First-principles data

Crystal, System, Method, Remark, Out-of-plane polar cation-anion offset in cation plane 1 [Å], Out-of-plane polar cation-anion offset in cation plane 2 [Å], Out-of-plane polar cation-anion offset in cation plane 3 [Å], Out-of-plane polar cation-anion offset in cation plane 4 [Å], Out-of-plane polar cation-anion offset in cation plane 5 [Å], Out-of-plane polar cation-anion offset in cation plane 6 [Å]
"short-circuited metal-insulator-metal stack (metal: Pt(111), insulator: wurtzite Al₀.₆₇Sc₀.₃₃N(0001))", "8 cation planes thick, ordered alloy with zigzag chains of the rarer cation, fcc Pt strained to fit the film, single domain, with 1/3 F added for each outermost cation at its top interface, polarized away from the top interface, planes counted from the interface that the polarization points away from", r2SCAN+rVV10, not checked against measurements; an interface reacted, 0.94, 0.52, 0.52, 0.51, 0.51, 0.51